Simulation summary

| Formula | Space group | Case | Functional | Result |
|---|---|---|---|---|
| O6 Pb2 Ti1 Zr1 | Pmm2 | -1.5% uniaxial strain along [010] | r2SCAN+rVV10 | calculated band gap 2.67 eV |
| Co1 Ir1 Ni2 Si8 | Cm | - | SevenNet-0 (machine-learned potential) | bulk modulus 160 GPa |
| La4Ni3O10 | I4/mmm | +1.6% biaxial strain in the (001) plane, other dimensions held | PET-OMat-S (machine-learned potential) | energy relative to the unstrained cell 6.800 meV/atom; mean in-plane stress, positive in tension 5.269 GPa |
| Ba1 O6 Sr1 Ti2 | P4/mmm | -0.8% uniaxial strain along [001] | rigid-ion Morse (force field) | volume 12.4 Å³ per atom |